Calculated properties

formula & system & functional & remark & result \\
\hline
Si(SiH3)3-F + H2O (aqueous Si-F cleavage assisted by NH3, cluster model of halogen-etched Si) & 1 M etchant, 3 more waters treated explicitly, associative channel & ωB97M-V/SMD//B3LYP-D4 & this method missed its lab check & Gibbs energy barrier at 25 °C (largest rise from the reactants or any minimum reached first) 33.2 kJ/mol; log10 of the Eyring rate per bond in s⁻¹ (25 °C, 1 mol/L of etchant) 7.0; log10 of the second-order Eyring rate constant per bond in L mol⁻¹ s⁻¹ (25 °C, dilute limit) 7.0 \\
cubic Dy$_2$O$_3$ & boron on the dysprosium site, occupying the 8a position with 6 neighbouring O at an average of 2.28 Å, element-referenced chemical potentials 0 eV (B) and 0 eV (Dy) & r2SCAN with HSE06 band edges & an unsure finite-size correction; the guest's 4f shell is frozen; not checked against measurements & formation energy with Fermi level at valence band top (charge +4) 2.41 eV \\